crystal & symmetry & system & method & remark & result \\
\hline
Si & - & Sb–Au defect pair (Sb$_\text{Si}$–Au$_\text{Si}$), charge 0, spin 1, about C3v symmetry, nucleus: Si with 3 Si at 2.33 to 2.35 Å and 1 Sb at 2.53 Å, 4.17 Å from the atom with the most spin, mean of 3 alike & DD-PBE0 on HSE06 geometries & the ground state is unsure & net spin on the atom (in its Voronoi cell) 0.016 electrons \\
the reaction 2 NiCp2(g) + 13/4 [AlH(CH3)2]2(g) → Ni2Al3(s) + 7/2 Al(CH3)3(g) + 4 CpH(g) + 5/2 CH4(g) & - & - & r2SCAN+rVV10//rev-vdW-DF2 & this method missed its lab check, putting depositions too far uphill & electronic reaction energy -3.65 eV; reaction free energy with each gas at 1 bar (200 °C) -6.47 eV; reaction free energy with each gas at 1 bar (300 °C) -7.10 eV; reaction free energy with each gas at 1 bar (400 °C) -7.71 eV \\
pyridine adsorbed on the clean Cu(110) surface & - & intact molecule, surface coverage 0.93 nm^-2 & rev-vdW-DF2 & - & shortest bond from adsorbate N to surface Cu 2.04 Å \\
amorphous In-Zn-O with In:Zn = 1:5 & - & Zn atom (bonded to 4 O; 2.39 Å from the defect) at interstitial H (charge +1; as a hydroxyl; nearest metals Zn at 2.4 Å, Zn at 2.4 Å, Zn at 2.5 Å, Zn at 2.8 Å and Zn at 2.8 Å) & LAK on r2SCAN geometries & such values missed their lab check; a learned potential made the glass & quadrupole coupling C_Q of ⁶⁷Zn 26.9 MHz \\
monoclinic HfO2 & P21/c & N on O's site next to Sr on Hf's site, charge +3, on the O site with 3 Hf at 2.04 to 2.14 Å, atom: Sr with 8 O at 2.18 to 3.05 Å and 1 N at 2.71 Å, part of the defect & r2SCAN ΔSCF & such values missed their lab check, which had only other elements & core-level Sr 3d binding-energy shift (relative to Sr on Hf's site at charge -2) 3.15 eV; initial-state part of the Sr 3d shift (relative to Sr on Hf's site at charge -2) 3.16 eV; final-state (screening) part of the Sr 3d shift (relative to Sr on Hf's site at charge -2) -0.01 eV \\
In$_{0.5}$Ga$_{0.5}$P(001) 2×2 surface under H coverage & - & reaction SiH4(g) + H* → SiH3* + H2(g) (exchange with a surface group; the molecule's H atom bonds to the surface group's H atom, and the rest of the molecule stays on the surface) at a surface P atom, one H per dimer, 1.28 nm² cell & transition-state theory on ωB97M-V//r2SCAN+rVV10 & not checked against measurements; one random arrangement of the alloy & log10 of the rate of crossing the barrier in s⁻¹ (from the gas at 1 Torr, per free site, 400 °C) -7.1; log10 of the rate of crossing the barrier in s⁻¹ (from the gas at 1 Torr, per free site, 550 °C) -5.1; log10 of the rate of crossing the barrier in s⁻¹ (from the gas at 1 Torr, per free site, 700 °C) -3.7; log10 of the rate constant of crossing the barrier in s⁻¹ (from the adsorbed state, 400 °C) -0.7; log10 of the rate constant of crossing the barrier in s⁻¹ (from the adsorbed state, 550 °C) 1.6; log10 of the rate constant of crossing the barrier in s⁻¹ (from the adsorbed state, 700 °C) 3.2 \\
single Y atom on free-standing monolayer 1H-MoSe$_{2}$ with a V_MoSe6 vacancy complex (one Mo and its six Se neighbours missing) & - & - & RPBE on r2SCAN+rVV10 geometries & the same calculation in r2SCAN+rVV10 missed its lab check; the empty opening is metastable & binding energy (at its deepest site, against the free atom, positive if bound) 7.30 eV; energy relative to the free atom (at the transition state for passing through) -6.95 eV; energy relative to an adatom on the pristine sheet (at its deepest site) -5.90 eV; energy relative to an adatom on the pristine sheet (at the transition state for passing through) -5.56 eV \\
cubic diamond (C) & - & substitutional Au, charge +1, spin 1, about C3v symmetry, nucleus: Au with 7 C at 1.90 to 2.52 Å, part of the defect and with the most spin & DD-PBE0 on HSE06 geometries & - & net spin on the atom (in its Voronoi cell) 0.377 electrons \\